alpha-gallium nitride, native N interstitial next to a Sc-on-Ga substitution, charge +1, spin 1, about Cs symmetry, nucleus: Sc with 6 N at 2.03 to 2.64 Å, part of the defect, 2.12 Å from the atom with the most spin by r²SCAN on HSE06 geometries (remark: transition-metal guests' couplings missed their lab check) -> isotropic component of the ⁴⁵Sc hyperfine interaction 23.2 MHz, axial ⁴⁵Sc HFC parameter b (A∥ = A_iso + 2b) 3.02 MHz
monoclinic HfO2 (P21/c), Nb on Hf's site next to Sc on Hf's site, charge -1, spin 1/2, about C1 symmetry, nucleus: Sc with 7 O at 2.06 to 2.31 Å, part of the defect, 3.85 Å from the atom with the most spin by PBEsol on HSE06 geometries (remark: transition-metal guests' couplings missed their lab check) -> isotropic component of the ⁴⁵Sc hyperfine interaction 3.67 MHz, axial ⁴⁵Sc HFC parameter b (A∥ = A_iso + 2b) 0.91 MHz
4H-silicon carbide (P63mc, #186), O interstitial defect next to a Sc-on-Si substitution, 4H polytype, charge +1, spin 1, on the quasi-cubic site of Si, about C1 symmetry, nucleus: Sc with 1 O at 2.03 Å and 5 C at 2.08 to 2.63 Å, part of the defect, 2.48 Å from the atom with the most spin by HSE06 hybrid DFT (remark: transition-metal guests' couplings missed their lab check; the ground state is unsure; the orbital term is left out, and may be large) -> isotropic component of the ⁴⁵Sc hyperfine interaction -9.72 MHz, axial ⁴⁵Sc HFC parameter b (A∥ = A_iso + 2b) 15.9 MHz
HZO (HfZrO4) (Pc, #7), Si-on-Hf substitution next to a Sc-on-Hf substitution, polar orthorhombic phase, Hf and Zr in alternate (001) planes, charge 0, spin 1/2, about C1 symmetry, nucleus: Sc with 7 O at 2.04 to 2.80 Å, part of the defect, 2.8 Å from the atom with the most spin by DD-PBE0 on HSE06 geometries (remark: transition-metal guests' couplings missed their lab check; a lower, rearranged state exists) -> isotropic component of the ⁴⁵Sc hyperfine interaction -2.94 MHz, axial ⁴⁵Sc HFC parameter b (A∥ = A_iso + 2b) 0.69 MHz
monoclinic zirconia, Ta-on-Zr substitution next to a Sc-on-Zr substitution, charge -1, spin 1/2, about C1 symmetry, nucleus: Sc with 7 O at 2.07 to 2.36 Å, part of the defect, 3.27 Å from the atom with the most spin by DD-PBE0 on HSE06 geometries (remark: transition-metal guests' couplings missed their lab check) -> isotropic component of the ⁴⁵Sc hyperfine interaction 4.38 MHz, axial ⁴⁵Sc HFC parameter b (A∥ = A_iso + 2b) 0.59 MHz
MgO (Fm-3m), B on Mg's site next to Sc on Mg's site, charge +1, spin 1/2, about Cs symmetry, nucleus: Sc with 6 O at 2.04 to 2.19 Å, part of the defect, 3.45 Å from the atom with the most spin by r²SCAN on HSE06 geometries (remark: transition-metal guests' couplings missed their lab check) -> isotropic component of the ⁴⁵Sc hyperfine interaction -2.97 MHz, axial ⁴⁵Sc HFC parameter b (A∥ = A_iso + 2b) 0.26 MHz